Computed values

With optPBE-vdW, we obtain for the neutral Ta vacancy (VTa) (next to 3 C and 3 N) in C2N3Ta4W in Cm (30-atom cell, from the pure elements) (remark: doubtful: it includes the strain energy of another functional's geometry) a formation energy of 4.08 eV. With WC, we obtain for a neutral Co-on-Sb antisite in CoSb2O6 in P-31m (27-atom cell, from the pure elements) (remark: not the ground state) a formation energy of 1.13 eV. With DFT (r2SCAN), we obtain for a neutral H interstitial in MnBi2Se4 in I41/amd (28-atom cell, from the pure elements) (remark: doubtful: it includes the strain energy of another functional's geometry) a formation energy of 1.07 eV. With AM05, we obtain for the neutral Fe vacancy (VFe) in Al3FeSi2 in I4cm (24-atom cell, from the pure elements) (remark: doubtful: it includes the strain energy of another functional's geometry) a formation energy of 3.12 eV. With hybrid DFT (HSE06), we obtain for a neutral Ni vacancy in CaNi2Ga in P63/mmc (32-atom cell, from the pure elements) (remark: doubtful: it includes the strain energy of another functional's geometry) a formation energy of 0.73 eV. With WC, we obtain for the neutral Sn vacancy (VSn) in AsLiSn in R-3m (24-atom cell, from the pure elements) (remark: doubtful: it includes the strain energy of another functional's geometry) a formation energy of 1.64 eV. Calculations on a neutral Mg-on-Pd antisite in MgPd2Ga in P4/mmm (32-atom cell, from the pure elements) with DFT (r2SCAN) yield a formation energy of 1.25 eV. Calculations on the neutral Si vacancy (VSi) (site 3 of 3) in Ca2NiPt3Si4 in P-4m2 (30-atom cell, from the pure elements) with MACE-MPA-0 (machine-learned potential) yield a formation energy of 2.14 eV.